First-principles data

Br2Cl2InO4Sc3 (Fmm2) | r2SCAN+rVV10 (remark: doubtful: it includes the strain energy of another functional's geometry) | mixing enthalpy with respect to Pmm2 Sc2O2ClBr and Pmm2 In2O2ClBr: 18.41 meV atom⁻¹